Simulation summary

AlBr3* → AlBr2* + Br* on Mo(110) | harmonic transition-state theory on optB88-vdW//rev-vdW-DF2 (remark: the same calculation in rev-vdW-DF2 missed its lab check on barriers; the barrier may be too low, as DFT didn't follow the whole path; no saddle, as the path falls straight to the products; a reactant or product has no intact minimum) | log10 of the backward rate constant in s⁻¹ (300 °C, per site at unit coverages): 8.4
aqueous cleavage of the Si-O bond of Si(OSiH3)3-OH (a cluster model of SiO2) by OH⁻, 3 further explicit waters, etchant at 1 mol/L, associative path | r²SCAN-D4/SMD//B3LYP-D4 (remark: this method missed its lab check; the change with temperature is unreliable) | log10 of the Eyring rate per bond in s⁻¹ (80 °C, 1 mol/L of etchant): 2.5
Al(CH3CH(CH2)CH3)2(EtCp) adsorbed on Al/Ir-terminated IrAl(110) | RPBE//rev-vdW-DF2 (remark: the same calculation in rev-vdW-DF2 missed its lab check) | adsorption energy (negative if bound): -0.51 eV | formation energy (against Al(s), CH4(g) and H2(g)): 13.97 eV
amorphous oxide of Ga and Zn in the atomic ratio 5:1, O atom (neighbours Ga at 1.82 Å (which has 5 O), Ga at 1.85 Å (4 O), Zn at 2.14 Å (4 O); 1.62 Å from the defect) at an O vacancy holding one H (charge 0; as H on metal; the missing O was bonded to 2 Ga and 2 Zn; nearest metals Zn at 1.8 Å, Ga at 1.9 Å, Zn at 2.2 Å, Ga at 2.3 Å and Ga at 3.2 Å) | DFT (r2SCAN) (remark: not checked against measurements; a learned potential made the glass; this form is never the stable one in HSE06) | isotropic ¹⁷O hyperfine coupling: -42.0 MHz | principal ¹⁷O hyperfine value (smallest in size): -20.7 MHz | principal ¹⁷O hyperfine value (middle in size): -21.1 MHz | principal ¹⁷O hyperfine value (largest in size): -84.0 MHz
Cu in Fm-3m, freestanding 2.27-nm-thick (111)-oriented thin film, 11 atomic layers | RPBE on rescaled r²SCAN geometries (remark: not checked against measurements) | excess energy over the bulk crystal (0 K): 0.072 eV/atom | excess energy per nominal surface area (0 K): 1.09 J/m²
pyridine adsorbed on fluorinated monoclinic HfO2(001), with 7.6 bridging F per nm², coverage 0.95 per nm², intact | RPBE-D3//r²SCAN+rVV10 (remark: not checked against measurements; one of several forms of this termination; the surface is metastable, as it has a lower form) | adsorption energy (negative if bound): -1.30 eV
PdSe in P42/m, r2SCAN structure | LAK (remark: its Fermi surface is small, so slight doping could change this greatly; it has a gap, or nearly one, in some functional, so may be no metal) | mean Fermi velocity: 2.19 ×10⁵ m/s
gaseous MoHF⁻, anion of: fluorohydridomolybdenum | ωB97M-V//ωB97X-D3(BJ) | ground-state spin multiplicity: 6
Ir(111) with 1.0 Br per nm² on its terrace, etch step *IrBr2 + *Br → IrBr3(g) (the Ir is an adatom, and takes Br from the terrace), 1.02 nm² cell | transition-state theory on r²SCAN+rVV10 (remark: not checked against measurements; a higher saddle may lie on the way; the products lie above the transition state) | log10 of the rate constant of crossing the barrier in s⁻¹ (25 °C): 6.9 | log10 of the rate constant of crossing the barrier in s⁻¹ (250 °C): 9.5 | log10 of the rate constant of crossing the barrier in s⁻¹ (600 °C): 10.8
bare tungsten(110), reaction Hf(OtBu)4 → Hf(OtBu)3* + OtBu* (Hf(OtBu)4 = tetrakis(tert-butoxo)hafnium) at a full inhibitor layer of butanethiol (bound by BuSH → C4H9* + S* + ½ H2; 2.7 per nm²), 1.48 nm² cell | optB88-vdW//r²SCAN+rVV10 (remark: not checked against measurements; the inhibitors move aside, over an unknown barrier) | transition-state energy (relative to the separated reactants): 2.16 eV | activation barrier (from the adsorbed state): 3.45 eV | shift of the transition-state energy by the inhibitor (inhibited less uninhibited surface, each at its best site): 4.58 eV | reaction energy (from the separated reactants to the adsorbed products): 0.84 eV
GaP, As in an interstitial position (As(i)) | G₀W₀@r²SCAN + r²SCAN relaxation energies (remark: a lower state may be missing; a charge may not be stable; the guest may have taken a host atom's site; not converged with the cell's size; not checked against measurements) | transition level above valence band (+2/+1): 0.15 eV
Al3Ti in I4/mmm, O atoms randomly occupying interstitial sites, D022 structure, 6.2 per 100 lattice sites | DFT (PBEsol) | root-mean-square displacement of the atoms from their lattice sites: 0.13 Å | largest principal strain against the perfect crystal at equal volume (in any cell, uncertain by up to 2 points): 0.8 % | mean number of Al neighbors of an interstitial: 2.6 | mean number of Ti neighbors of an interstitial: 2
MgZn2-type Cu2Cd, r2SCAN structure | hybrid DFT (HSE06) | product ρλ of resistivity and mean free path (constant mean free path, along a): 8.45 ×10⁻¹⁶ Ω m² | product ρλ of resistivity and mean free path (constant mean free path, along c): 11.8 ×10⁻¹⁶ Ω m² | product ρλ of resistivity and mean free path (constant mean free path, from the conductivity's mean over directions): 9.33 ×10⁻¹⁶ Ω m²
Si3Ge (P-4m2) with As on 6.25% of the Ge sites (7.5×10²⁰ cm⁻³), ordered alloy, periodic array of neutral dopants, at the undoped r2SCAN lattice, no spin-orbit coupling | TASK on r²SCAN geometries (remark: not checked against measurements) | dopant scattering potential for electrons (rms matrix element times cell volume, between states 0.57 Å⁻¹ apart and 0.21 eV from the band edge): 30 eV Å³
reaction AlH3(N(CH3)3)* → AlH2(N(CH3)3)* + H* on Al/Sc-terminated Al3Sc(111) precovered with 16.4 Al per nm², 1.16 nm² cell | harmonic transition-state theory on RPBE//rev-vdW-DF2 (remark: the surface itself rearranges; the barrier may be too high, as the path starts above the reactants' lowest state; may be too fast, as any rise to the separated fragments isn't counted) | log10 of the forward rate constant in s⁻¹ (200 °C): 6.9 | log10 of the forward rate constant in s⁻¹ (300 °C): 7.9 | log10 of the forward rate constant in s⁻¹ (400 °C): 8.6
CoSi2(111) (bare, Si-Co-Si termination), C atom (bonded to 3 H and Pt; 5.5 Å above the adsorbate-free surface's top heavy atom; one of 2 alike) of intact adsorbed Pt(MeCp)Me3, coverage 0.91 per nm² | PBEsol ΔSCF on r²SCAN+rVV10 geometries (remark: not checked against measurements; a charge-transfer final state, so the main line may lie higher) | core-level C 1s binding-energy shift (relative to C bonded to 3 H and Pt in gaseous Pt(MeCp)Me3, after adding the adsorbate-free surface's work function): 0.17 eV
thermal ABC-type ALD of CoAl (A = CoCl2, B = Al(CH3)3, C = H2) on Al/Co-terminated CoAl(110), doses: 10 Pa for 2 s then 100 Pa for 10 s then 100 Pa for 10 s, with 5 s purges | a mean-field microkinetic model on r²SCAN+rVV10//rev-vdW-DF2 (worse than guessing on published processes) (remark: this model missed its lab check; growth from the precursor alone may be false; the slab's lower magnetic state isn't used; self-limited growth, off the film's composition; the amount may depend on the film's assumed reach) | net Al growth per cycle (300 °C): 3.8 atoms/nm² | net Co growth per cycle (300 °C): 10 atoms/nm² | net Al growth per cycle (400 °C): 4.7 atoms/nm² | net Co growth per cycle (400 °C): 11 atoms/nm²
TiPt8 in I4/mmm | r²SCAN with spin–orbit coupling (remark: not checked against measurements) | Fermi surface area summed over both spins: 34.3 Å⁻² | mean Fermi velocity: 4.26 ×10⁵ m/s | density of states at the Fermi level: 0.936 states/(eV atom)
fluorine substituting for oxygen in amorphous indium gallium oxide with In:Ga = 1:2, at an O site originally bonded to Ga at 1.93 Å, Ga at 1.95 Å, Ga at 1.97 Å, In at 2.15 Å | DD-PBE0 (remark: a learned potential made the glass; not checked against measurements; one site in one model; may include the glass's own relaxation; the ion has left its site, so it's more like an interstitial near a neutral vacancy) | transition level below conduction band (+1/-1): -0.16 eV
unsupported 3-cation-layer ZrO2 (111) slab cleaved from the cubic Fm-3m phase, bare, held to its symmetry | one-shot HSE06 on r²SCAN+rVV10 orbitals and geometries (remark: not checked against measurements) | energy of the crystal that it was cut from relative to the bulk monoclinic (P21/c) phase: 174.4 meV per cation
monoclinic (P21/c) ZrO2 with La on 6.25% of the cation sites and Ta on 6.25% of the cation sites, stress-free, one quasi-random Zr28La2Ta2O64 cell | DFT (PBEsol) (remark: not checked against measurements) | shortest edge of the pseudocubic cell: 5.158 Å | middle edge of the pseudocubic cell: 5.237 Å | longest edge of the pseudocubic cell: 5.317 Å
MoP in P-6m2, freestanding 4.93-nm-thick (0001)-oriented thin film, 31 atomic layers, both faces Mo-terminated, 300 K, current along [1-100] | PBEsol + non-self-consistent spin-orbit coupling on rescaled r²SCAN geometries (remark: not checked against measurements) | ballistic conductance per width: 38.1 G₀/nm | ballistic conductance per cross-sectional area: 0.602 ×10¹⁵ S/m² | ratio to the bulk's ballistic conductance per area: 0.973 | ratio to the bulk's conductivity (at the same constant relaxation time): 0.768
gaseous CuBr, name: copper monobromide | r²SCAN-D4//ωB97X-D3(BJ) (remark: includes a large, rough spin-orbit shift) | vertical ionization energy: 9.36 eV
amorphous 1:3:2 indium-gallium-zinc oxide, Ga atom (bonded to 5 O; to 4 O without the defect; 2.35 Å from the defect) at interstitial H (charge +1; as a hydroxyl; nearest metals Ga at 2.4 Å, Zn at 2.6 Å, In at 2.6 Å, Ga at 2.7 Å and Zn at 2.9 Å) | DFT (r2SCAN) (remark: such values missed their lab check; a learned potential made the glass) | quadrupole coupling C_Q of ⁷¹Ga: -12.4 MHz | field-gradient asymmetry η: 0.82
H2O adsorbed on fluorinated MgO(111), with 13.1 bridging F per nm², coverage 1.09 per nm², intact | RPBE-D3//r²SCAN+rVV10 (remark: not checked against measurements) | adsorption energy (negative if bound): -0.12 eV
near-interface V_O, SiO2 on the polar faces of GaN, 1.2 Å into the amorphous SiO2 from interface 1, the Ga face, (0001), of GaN against SiO2, at a site bonded to 1 Ga + 1 Si | hybrid DFT (HSE06) (remark: one site in one model; this method missed its lab check) | transition level above valence band of GaN (+2/0): 2.33 eV | transition level below conduction band of GaN (+2/0): 0.88 eV | transition level above valence band of amorphous SiO2 (+2/0): 3.37 eV | transition level below conduction band of amorphous SiO2 (+2/0): 4.10 eV
Si-O hydrolysis aided by F⁻ (aqueous, SiO2 modeled as the cluster Si(OSiH3)(OH)2-OSiH3), 3 further explicit waters, etchant at 1 mol/L, associative path | ωB97M-V/C-PCM//B3LYP-D4 (remark: this method missed its lab check) | Gibbs energy barrier at 25 °C (largest rise from the reactants or any minimum reached first): 68.5 kJ/mol | log10 of the Eyring rate per bond in s⁻¹ (25 °C, 1 mol/L of etchant): 0.8
a-Al2O3 (7.2 OH/nm²), reaction InMe3 → InC2H6* + CH3* (InMe3 = trimethylindium), 1.11 nm² cell | ωB97M-V//r²SCAN+rVV10 (remark: r2SCAN+rVV10 missed its lab check on barriers; one patch of a glass that a learned potential made; the slab has a lower form) | transition-state energy (relative to the separated reactants): -0.93 eV
uncovered Ru(0001) compared with a SiOCH surrogate, methylated amorphous SiO2 carrying 2.8 Si-bound CH3 and 1.4 OH per nm², initial uptake of tricarbonyl(trimethylenemethane)ruthenium after the inhibitor pentanenitrile (100 Pa; a layer with a one-molecule gap in each cell wherever it stays), precursor at 10 Pa | transition-state theory on r²SCAN+rVV10 (no better than guessing on published processes) (remark: this method missed its lab check on sticking probabilities; first steps on ideal surfaces, not a film's selectivity; one patch of a glass that a learned potential made; the limits are for a further step that takes 1 s or no time; the slab may have a lower form; this approach missed its lab check on selectivity; uptake on Ru(0001) may be too high; uptake on SiOCH may be too low) | lower limit of log10 of the uptake rate on Ru(0001) over that on SiOCH (250 °C): 9.7 | lower limit of log10 of the uptake rate on Ru(0001) over that on SiOCH (350 °C): 8.9 | upper limit of log10 of the uptake rate on Ru(0001) over that on SiOCH (250 °C): 11.1 | upper limit of log10 of the uptake rate on Ru(0001) over that on SiOCH (350 °C): 12.2
gaseous SiF4(NMe3), name: tetrafluoro(trimethylamine)silicon | PBE0-D3(BJ)//ωB97X-D3(BJ) (remark: not checked against measurements; the ion is at best metastable) | anion vertical detachment energy (the anion is in loosely held pieces): 1.66 eV
amorphous InGaZnO4, O atom (neighbours Ga at 1.82 Å (which has 4 O), Zn at 1.98 Å (5 O), In at 2.26 Å (6 O), Zn at 2.29 Å (4 O); 3.9 Å from the defect) at interstitial H (charge -1; as H on metal; nearest metals Ga at 1.6 Å, Zn at 1.8 Å, Zn at 2.9 Å, Ga at 3.1 Å and Zn at 3.5 Å) | HSE06 on r²SCAN geometries (remark: such values missed their lab check; a learned potential made the glass; usually not the lowest form at this charge; includes a lasting rearrangement of the glass; the sign means little, as η is near 1) | quadrupole coupling C_Q of ¹⁷O: -3.51 MHz | field-gradient asymmetry η: 0.93
amorphous 2:1:3 indium-gallium-zinc oxide, O atom (bonded to 2 In and 1 Ga; 2.87 Å from the defect) at an O vacancy holding one H (charge -1; as H on metal; the missing O was bonded to 1 In, 1 Ga and 2 Zn; nearest metals In at 1.9 Å, Ga at 1.9 Å, Zn at 2.4 Å, Zn at 2.4 Å and Zn at 3.4 Å) | HSE06 on r²SCAN geometries (remark: such values missed their lab check; a learned potential made the glass; it may ionize in a larger cell; metals trap two of the electrons, and in HSE06 such forms are almost never as stable as charge +1) | quadrupole coupling C_Q of ¹⁷O: 4.58 MHz